Calculations on the reaction Ge-Se + HCl → Ge-Cl + H-Se of one molecule with one Ge-Se bond in glassy GeSe (at one 2.41 Å bond picked for a low transition state, with the attacked Ge bonded to 1 Se and 3 Ge, and the leaving Se to 2 Ge at an angle of 113° to the bond, in the product) with r2SCAN+rVV10 (remark: a learned potential made the glass; the attacked bond doesn't fully break) yield a net Bader charge of the germanium atom under attack of 0.64 e, a QTAIM charge of the leaving Se atom of -0.24 e, a Bader charge of the chlorine from the molecule of -0.60 e and a q$_{Bader}$(transferred H) of 0.01 e.
Calculations on the reaction Ge-Se + H2 → Ge-H + H-Se of one molecule with one Ge-Se bond in amorphous GeSe2 (at one 2.36 Å bond picked as typical, with the attacked Ge bonded to 4 Se, and the leaving Se to 2 Ge at an angle of 102° to the bond, at the transition state) with r2SCAN+rVV10 (remark: a learned potential made the glass) yield a net Bader charge of the germanium atom under attack of 1.06 e, a QTAIM charge of the leaving Se atom of -0.57 e, an AIM charge on the attacking hydrogen atom from the reactant molecule of -0.20 e and a q$_{Bader}$(transferred H) of 0.15 e.
With r2SCAN+rVV10, we obtain for the reaction Ge-O + HBr → Ge-Br + H-O of one molecule with one Ge-O bond in glassy GeO$_{2}$ (at one 1.74 Å Ge–O bond picked for a low product, with the attacked Ge bonded to 4 O, and the leaving O to 2 Ge at 136° to the bond, with the molecule next to it before reaction) (remark: a learned potential made the glass) a net Bader charge of the germanium atom under attack of 2.49 e, a QTAIM charge of the leaving O atom of -1.26 e, a Bader charge of the bromine from the molecule of -0.15 e and a q$_{Bader}$(transferred H) of 0.17 e.